4H-silicon carbide, complex of Sc on the Si site and Ti on the Si site (Sc_Si–Ti_Si), 4H polytype, charge 0, spin 1/2, on the quasi-cubic site of Si and the quasi-cubic site of Si, about C1 symmetry, nucleus: C with 3 Si at 1.86 to 1.88 Å and 1 Sc at 2.17 Å, with the most spin / HSE06 hybrid DFT / principal ¹³C hyperfine value (smallest in size): 6.75 MHz / principal ¹³C hyperfine value (middle in size): 6.83 MHz / principal ¹³C hyperfine value (largest in size): 169 MHz / core-polarization part of the isotropic ¹³C hyperfine coupling: -62.3 MHz
diamond (carbon), complex of a substitutional Ge impurity and a C interstitial (Ge_C–C_i), charge -1, spin 1/2, about Cs symmetry, nucleus: C with 3 C at 1.33 to 1.44 Å and 1 Ge at 2.08 Å, part of the defect, 1.33 Å from the atom with the most spin / HSE06 hybrid DFT / principal ¹³C hyperfine value (smallest in size): -23.8 MHz / principal ¹³C hyperfine value (middle in size): -24.9 MHz / principal ¹³C hyperfine value (largest in size): -31.0 MHz / core-polarization part of the isotropic ¹³C hyperfine coupling: 2.50 MHz